Calculated properties

Calculations on the initial uptake of Mo(CO)6 with no inhibitor on Cu(100), with half a layer of Cl in fourfold hollows (c(2×2)) versus amorphous SiO2 with 4.1 OH per nm² (precursor gas at 10 Pa) with transition-state theory on optB88-vdW//r²SCAN+rVV10 (no better than guessing on published processes) (remark: r2SCAN+rVV10 missed its lab check on sticking probabilities; first steps on ideal surfaces, not a film's selectivity; one patch of a glass that a learned potential made; the slab has a lower form; this approach missed its lab check on selectivity; uptake on Cl-covered Cu may be too high) yield a log10 of the uptake rate on Cl-covered Cu over that on SiO2 (150 °C) of -7.9, a log10 of the uptake rate on Cl-covered Cu over that on SiO2 (250 °C) of -6.2 and a log10 of the uptake rate on Cl-covered Cu over that on SiO2 (350 °C) of -5.0.